{"formula": "amorphous InGaZnO4", "case": "O atom (bonded to 2 Ga and 1 Zn; 2.54 Å from the defect) at interstitial H (charge -1; as H on metal; nearest metals In at 1.9 Å, Zn at 2.1 Å, Ga at 2.1 Å, Zn at 2.3 Å and In at 3.1 Å)", "xc": "LAK on r2SCAN geometries", "remark": "such values missed their lab check; a learned potential made the glass; usually not the lowest form at this charge", "quadrupole coupling C_Q of ¹⁷O [MHz]": 2.97}